Computed values

At the r²SCAN+rVV10//rev-vdW-DF2 level, the Cl-transfer step from adsorbed SiCl4 to the Ni(111) surface, SiCl4* → SiCl3* + Cl* (remark: the same calculation in rev-vdW-DF2 missed its lab check) shows a reaction barrier measured from the adsorbed reactant of 0.33 eV and an ETS relative to the gas-phase reactant of -0.24 eV.
According to harmonic transition-state theory on rev-vdW-DF2, the reaction HfH(NH2)Cl2* → HfH(NH2)Cl* + Cl* on Hf/N-terminated HfN(100) (remark: this method missed its lab check on barriers) has a log10 k_fwd (s⁻¹) at 200 °C of 3.1, a log10 k_fwd (s⁻¹) at 300 °C of 4.8, a log10 k_fwd (s⁻¹) at 400 °C of 6.0 and a log10 of the reverse rate constant in s⁻¹ at 300 °C, per site at unit coverages of 10.5.
At the RPBE level, lattice diffusion of Ti in fcc Al (remark: the same calculation in r2SCAN missed its lab check) shows an energy of substitutional Ti relative to the lowest-energy Ti configuration there of 0.00 eV and an energy of the Ti–vacancy complex on Al sites above the most stable Ti configuration there of 0.57 eV.
At the r²SCAN on HSE06 geometries level, a Se-on-As substitution adjacent to a Ga vacancy in GaAs (charge -1, spin 1/2, about Cs symmetry, nucleus: As with 4 Ga at 2.45 to 2.47 Å, 4.15 Å from the atom with the most spin, mean of 2 alike) (remark: probably depends on the cell's size) shows a Voronoi spin population of the atom of 0.026 electrons.
At the DFT (r2SCAN) level, an O atom (bonded to 3 In and 1 Ga; 2.70 Å from the defect) at an O vacancy holding one H (charge -1; as H on metal; the missing O was bonded to 2 In and 1 Ga; nearest metals In at 1.8 Å, In at 1.8 Å, Ga at 2.1 Å, In at 3.1 Å and Ga at 3.2 Å) in amorphous 4:2:3 indium-gallium-zinc oxide (remark: such values missed their lab check; a learned potential made the glass; it may ionize in a larger cell; metals trap two of the electrons, and in HSE06 such forms are almost never as stable as charge +1) shows a ¹⁷O C_Q of -2.43 MHz and an asymmetry parameter of the nuclear quadrupole interaction of 0.41.
At the LAK on r²SCAN geometries level, an O atom (bonded to 4 In; 3.13 Å from the defect) at an O vacancy with one H 2.7 Å away (charge -1; as H on metal; the missing O was bonded to 2 In and 1 Ga; the metals nearest to the vacant site are In at 1.5 Å, Ga at 1.7 Å, In at 2.9 Å, Zn at 3.2 Å and In at 3.3 Å) in amorphous In-Ga-Zn oxide (In:Ga:Zn = 3:1:1) (remark: such values missed their lab check; a learned potential made the glass; metals trap two of the electrons, and in HSE06 such forms are almost never as stable as charge +1; includes a lasting rearrangement of the glass) shows a ¹⁷O C_Q of 2.94 MHz.
At the rev-vdW-DF2//r²SCAN+rVV10 level, the reaction O-ZnMe* + H2O → O-Zn(OH)* + CH4 (co-reactant's ligand exchange; following O-H* + ZnMe2 → O-ZnMe* + CH4; the grafted Zn is bonded to one O and two OH of the surface) on hydroxylated β-Ga2O3 substrate, (010) face, OH site density 5.8 nm^-2 (terminal) and 5.8 nm^-2 (bridging) (1.37 nm² supercell) (remark: not checked against measurements) shows an energy of adsorption before reaction, with negative values for bound states of -0.74 eV, a reaction energy with both reactants and products at infinite separation of 0.07 eV, an E(separated products, best site found) − E(separated reactants) of -0.98 eV, a pre-desorption reaction energy, from separated reactants to adsorbed products of -0.14 eV and a desorption energy E_des (gaseous product) of 0.21 eV.
According to HSE06-D3(BJ), the band of the N-H stretch of hydrogen-bonded NH bonded to two Si (one mode per cell) at the reacting site after the step O-H* + HfCl4 → O-HfCl3* + HCl on OH/NH-terminated β-Si3N4(0001) (6.0 OH nm⁻², 6.0 NH nm⁻²) (1.5 nm² surface cell) (remark: the product may have lower forms) has an average bond length for the stretching mode of 1.012 angstrom.
According to PBEsol on r²SCAN geometries, interstitial Nb (Nb_i) diffusion in MoP [P-6m2] (remark: not checked against measurements) has an activation energy for migration within the (001) plane of 1.32 eV, a barrier to long-range 3D migration of 1.68 eV, a dissolution energy of Nb at the rate-limiting saddle point (reference: bulk niobium) of 8.11 eV, a ΔE (true interstitial − most stable form, on a host atom's site) of 0.42 eV and an Em for the direct interstitial mechanism, solute never residing on a host site of 0.90 eV.
According to HSE06 at r²SCAN's lattice, a B-on-Si substitution adjacent to a Mg-on-Si substitution in 4H-SiC [P6_3mc] (4H polytype, charge 0, C1 symmetry, local vibrational mode: the 2nd highest of 3, in a phonon gap) (remark: its lab check passed, but had no case like this; the ground state's spin is unsure) has a vibrational frequency in the harmonic approximation of 702 cm-1.
According to LAK + Landauer transport, N at the grain boundary of a Σ3 (112)[1-10] symmetric tilt bicrystal of fcc Ir (interstitial site, solute coverage 5.52 atoms/nm²) (remark: the same calculation in r2SCAN missed its lab check on pure metals' clean boundaries; the solute changed the boundary's structure; may not be converged) has an excess specific resistance relative to the clean boundary of 0.113 fΩ m², a RA of 0.716 fΩ m², an average reflection probability R of 58.5 % and a Landauer conductance per unit area of 0.8168 ×10¹⁵ S/m².
According to hybrid DFT (HSE06), a C-on-B substitution adjacent to a Mg-on-B substitution in BN [F-43m] (charge +1, spin 1/2, about Cs symmetry, nucleus: B with 4 N at 1.52 to 1.57 Å, 1.52 Å from the atom with the most spin) (remark: in a test radical the isotropic part was over 25% off the all-electron value) has an A(¹¹B) principal value (smallest in magnitude) of -15.3 MHz, a middle ¹¹B hyperfine tensor eigenvalue (ordered by magnitude) of -18.3 MHz, a largest-magnitude principal value of A(¹¹B) of -21.2 MHz and a core-polarization contribution to the ¹¹B isotropic hyperfine coupling constant of 1.14 MHz.